Q: What does r2SCAN+rVV10 give for a surface Si atom (bonded to 4 Ni and Si, and to C of the adsorbate; level with the adsorbate-free surface's top heavy atom) beside reacted MgCp2 (split into C5H5Mg (on Ni) and C5H5 (on Ni and Si)) on pristine NiSi(010) in the Pnma setting with b as the smallest lattice parameter (θ = 0.89 nm⁻²) (remark: the thin slab distorts; the surface is metastable, as it has a lower form; other products may be lower)?
A: The shortest bond length Si-Ni is 2.30 Å, the longest bond length Si-Ni is 2.62 Å, the bond length Si-Si is 2.45 Å and the bond length Si-C (to the adsorbate) is 1.92 Å.